Computed values

the (1 0 0) Pd2Se4Si surface [#87] (slab: large) was studied in the study of adsorption in HSE06 (starting from r²SCAN's structures), where its CO adsorption energy (HSE06) equals -1.28 eV. Bi4KPtRh3Sr [#2] was studied in r²SCAN+rVV10, where its mean atomic volume equals 24.1 Å3/atom. Within DFT-HSE06, Ba4Bi6O19 [#197] is found to have a theoretical lowest direct bandgap of 0.98 eV. Within DFT-r2SCAN, Ga3IrLa4O12 [#14] is found to have a mean atomic volume of 12.1 Å3/atom. Au4KY2 [#139] was studied in DFT-r2SCAN, where its bulk elastic modulus equals 48 GPa. The (01-18) surface of Zr4W3Re5 [R-3m] was studied in DFT-r2SCAN, where its surface energy per unit area equals 3.00 J m-2. Within DFT-r2SCAN, Al3NbO12P2 [#13] is found to have a theoretical lowest direct bandgap of 5.64 eV. Within DFT-r2SCAN, the (110) surface of Mg3BN3 [P4/mmm] is found to have an ionisation energy of 3.78 eV. CrHfNb10Te16 [#6] was studied in DFT-r2SCAN, where its mean atomic volume equals 26.9 Å3/atom. the (0 0 1) Ba2CaMoO6 surface [#87] (against: GaAs) was studied in band alignment (HSE06, as a correction to r²SCAN+rVV10) (remark: from the mean of two faces 1.1 eV apart), where its minimum band offset relative to GaAs (HSE06) equals 0.53 eV. Al4Ni5Sn2 [#164] was studied in DFT-r2SCAN, where its total magnetic moment per atom equals 0.00 μB per atom. Within DFT-r2SCAN, B36ScV17 [#191] is found to have a total magnetic moment per atom of 0.00 μB per atom.